Calculated properties

Compound, Theory, Surface energy [J/m2]
orthorhombic calcium stannate (010) surface, r²SCAN, 1.5